Computed values

## Co diffusion along the coincidence interface of Cu(111) with two sheets of 2H-MoS2, coincidence-site match of 19:12 surface cells, θ = 6.6°, MoS2 strain -0.2%, -0.2%
r2SCAN+rVV10 results
remark: the same calculation in r2SCAN missed its lab check; an idealized interface
migration barrier of the pair of substitutional Co and a vacancy on Cu sites (along [-101]): 1.05 eV
migration barrier of the pair of substitutional Co and a vacancy on Cu sites (along [1-21]): 1.05 eV
migration barrier of the Co interstitial or interstitialcy (along [-101]): 1.58 eV
migration barrier of the Co interstitial or interstitialcy (along [1-21]): 1.58 eV